Calculated properties

crystal	space group	functional	remark	alloy formation enthalpy from the Imm2 parent compounds Al4BSb5 and Al4BAs5 [meV/atom]
Al4BSbAs4	Imm2, orthorhombic	LDA	doubtful: it includes the strain energy of another functional's geometry	-26.90
Al4BSb2As3	Imm2, orthorhombic	PBE+D4	doubtful: it includes the strain energy of another functional's geometry	34.28